First-principles data

Formula	Symmetry	System	Theory	Remark	Ionization potential [eV]
GaInB2As4	P1	(010) facet, 5.5-Å-thick slab	HISS	-	5.7
Al2Ga3InAs6	C2	(100) facet, 18.2-Å-thick slab	LDA	-	5.2
PbHfSr2O6	P2_1/c	(010) facet, 8.8-Å-thick slab	vdW-DF-C09	-	6.0
HgTlCl3	Pnma	(100) facet, 9.1-Å-thick slab	MS1	-	6.8
RhRb2F6	P-3m1	(11-20) facet, 5.9-Å-thick slab	r2SCAN+D3(BJ)	-	6.0
AcOCl	P4/nmm	(100) facet, 4.2-Å-thick slab	optPBE-vdW	-	6.7
CsBr3	Pnma	(001) facet, 14.3-Å-thick slab	GGA-PBEsol	-	6.4
In3ScY2Se6	C2/m	(010) facet, 12.0-Å-thick slab	LDA	-	4.2
As2O3	-	germanium atom occupying an arsenic lattice site (site 2 of 2) in a sheet, on 1 of 8 sublattice sites	r²SCAN	doubtful	6.1
Rb5Cl4I	C2/m	(100) facet, 13.6-Å-thick slab	HSE12s	-	5.0
TeO3	R-3c	(10-10) surface, 4.3 Å film	r2SCAN+D4	doubtful: the cells may differ in a second way, such as a distortion that only some of them made, so their differences needn't come from the stated change	9.3
Al2GaN3	-	(010)-oriented slab, film thickness ~14 Å, {110}-oriented with respect to the parent cubic axes, Sc in place of the outermost Al	r²SCAN	-	4.4
MnCa5P4	Cm	(010) facet, 6.1-Å-thick slab	GGA-PBEsol	not the ground state	3.3
orthorhombic PbCaO3	-	(100) facet, 8.9-Å-thick slab	r2SCAN+rVV10	-	6.4
CrRb2Cl4	I4/mmm	(100) facet, 5.0-Å-thick slab	r²SCAN	-	4.3
Al2B2N3As	Cm	(010) surface, 6.6 Å film	r²SCAN	-	4.5
GeTe2	-	(001)-oriented slab, thickness ≈ 12 Å	vdW-DF2	-	5.3
Ga3In3SSe5	-	zinc atom occupying a gallium lattice site (next to 1 In, 2 S and 1 Se) in a sheet, on 1 of 9 sublattice sites	HSE12	doubtful	6.4
Si	P2_1/m	(010) facet, d_slab = 11.5 Å, hydrogen termination	TASK	-	4.9
CoCl3	P-31m	freestanding sheet, 1-layer	r2SCAN+rVV10	-	7.2
Hg2Cd3S2Te3	R3m	(11-20) facet, 8.8-Å-thick slab	HSE	-	5.8
GaInAsSb	P222_1	(110) facet, 4.3-Å-thick slab	GGA-PBEsol	-	5.0
NaIBr2	P63/mmc	(11-20) surface, 4.6 Å film	r²SCAN	-	6.8
PdLa2O2	I4/mmm	(101) facet, 11.3-Å-thick slab	HSE	-	2.0
TiS2	P6_3mc	freestanding sheet, thickness of 3 layers	r2SCAN+D3(BJ)	doubtful	6.1
Fr2SnI4	-	(100) film, about 12 Å thick (on the ordered crystal's own axes), with Br for the outermost I	HSE	-	5.1
BaGaAl	P-6m2	(11-20) surface, 4.4 Å film	SCAN+rVV10	-	2.9
CdBeO2	I-42d	(110) facet, 6.5-Å-thick slab	TASK	-	5.7
ScCsS2	P6_3/mmc	(11-20) facet, 3.8-Å-thick slab	SOGGA	-	4.9
YSiTe3	P-31m	freestanding sheet, thickness of 2 layers	HSE06+D3	-	6.2
HfZr3Se8	R-3m	sheet, 1 layer	rVV10	-	5.7
CrMgF6	P312	(11-20) facet, 9.6-Å-thick slab	HSE	doubtful: this k-mesh is coarse for a metal	9.5